Within DFT (r2SCAN), a substitutional gold impurity at the tin site (AuSn) in NiAs-type SnCu (on 1 of 16 sublattice sites) is found to have a density of states within about 0.4 eV of the Fermi level of 0.304 states/eV per atom.

A substitutional rhodium impurity at the silicon site (RhSi) in orthorhombic SiS2 (doped with 6.25% rhodium) was studied in hybrid DFT (HSE06) (remark: doubtful), where its theoretical widest gap near the Fermi level equals 1.393 eV.

Within PET-MAD-S 1.6 (machine-learned potential), Sn3Mg2Se2Te3 (Immm, No. 71) is found to have a volume of 28.0 Å³ per atom.

The (11-20) surface of La2ZnVO6 (R-3) (8.4 Å film) was studied in DFT-PBEsol, where its electron affinity equals 3.61 eV.

ScCr2Te4 (C2/m) was studied in HSE12s, where its density of states within about 0.2 eV of the Fermi level equals 0.153 states/eV per atom, its spin polarisation near the Fermi level equals 99.99 % and its largest spin moment on one atom equals 3.742 μB.

Within vdW-DF2, a neutral gold-on-palladium antisite defect (AuPd) (4-fold site) in Ba2Pd3AuSn4 (P-4m2, No. 115) (calculated in a cell of 30 atoms) is found to have a density of states within about 0.4 eV of the Fermi level of 0.540 states/eV per atom.

The (110) surface of Ca5Ag (P4/mmm) (8.0 Å film) was studied in hybrid DFT (HSE06) (remark: doubtful: it includes the strain energy of another functional's geometry), where its surface energy equals 0.49 J/m².

Within r2SCAN+rVV10, Bi3GaS3Se3 (Pm, No. 6) is found to have an energy of formation of -0.47 eV per atom.